wurtzite AlN (space group P63mc), vanadium (V, which isn't a vacancy) on Al's site, charge +1, spin 1/2, about Cs symmetry, nucleus: Al with 4 N at 1.87 to 1.93 Å, 3.07 Å from the atom with the most spin, mean of 2 alike / DD-PBE0 on HSE06 geometries (remark: sensitive to the k-mesh; the isotropic part lacks core polarization) / isotropic hyperfine parameter a for ²⁷Al 14.6 MHz / ²⁷Al dipolar hyperfine coupling b (A∥ = a_iso + 2b) 1.29 MHz